Task: estimate the HSE06 hybrid DFT result for YScCu<sub>6</sub> [No. 123].
Answer: N(E) within ~0.2 eV of E<sub>F</sub> 0.426 states/eV per atom, G<sub>VRH</sub> 6.57 GPa, Young's modulus (Voigt–Reuss–Hill average) 19.24 GPa, stiffness matrix element C11 115.0 GPa, stiffness matrix element C12 61.14 GPa and stiffness matrix element C13 89.32 GPa

Task: estimate the DFT-LDA result for AuSn [No. 191] (at the lattice parameters of CuSn) (remark: doubtful).
Answer: N(E) within ~0.2 eV of E<sub>F</sub> 0.359 states/eV per atom